First-principles data

Rh at the Σ5 (310)[001] symmetric tilt grain boundary in bcc Mo, substituting on the most open Mo site, one solute atom per 0.78 nm² / r²SCAN (remark: this method missed its lab check) / segregation energy from a substitutional site in bulk Mo (negative if bound) -0.78 eV